| Compound | Symmetry | Theory | Remark | Total magnetic moment per atom [Bohr magnetons per atom] |
|---|---|---|---|---|
| PaB₄ | P4/mbm | DFT (r2SCAN) | - | 0.00 |
| ThMo₆Te₃Se₅ | R3 | r2SCAN+rVV10 | - | 0.00 |
| TlBO₂ | R3̄ | r2SCAN+rVV10 | - | 0.00 |
| Mg2FeIrO6 | R3 | DFT (r2SCAN) | the magnetic order is undecided | 0.30 |
| Rb₂Mo₃O₉(TeO₃) | R3 | DFT (r2SCAN) | - | 0.00 |
| Ba₄PbBi₂HfO₁₂ | R3̄ | DFT (r2SCAN) | - | 0.00 |
| NaNi₄O₅ | R3̄m | DFT (r2SCAN) | - | 0.00 |
| Re4Ge2Si5 | P-4c2 | DFT (r2SCAN) | - | 0.00 |
| Cu4Si3O8 | R-3m | r2SCAN+U | - | 0.00 |
| HfZrCu | P4/nmm | DFT (r2SCAN) | - | 0.00 |
| Pd₃GeO₈ | R3̄m | DFT (r2SCAN) | - | 0.00 |
| Li4Mg12Al4SiAs12 | I23 | hybrid DFT (HSE06) | - | 0.00 |